hybrid DFT (HSE06) gives MoV3O8 (Cm, #8) a calculated band gap of 0.00 eV. DFT (LDA) gives rock-salt ScN a density of states within about 0.2 eV of the Fermi level of 0.032 states/eV per atom.